Simulation summary

When V_Ge near the SiO₂/Si₀.₅Ge₀.₅(001) interface with Si₀.₅Ge₀.₅ coherently strained to Si (4.9 Å from interface 1 on the Si₀.₅Ge₀.₅ side, at a site with 2 Ge and 2 Si nearest neighbours) is calculated with HSE06 hybrid DFT (remark: one site in one model; shallow levels aren't counted; the defect moves or rebonds away from this site; its rebonding leaves an atom further out short of a bond), the lowest-energy charge state with the Fermi level at the Si₀.₅Ge₀.₅ valence band edge is 0.00 e and the q(E_F = E_CBM), Si₀.₅Ge₀.₅ is -2 e.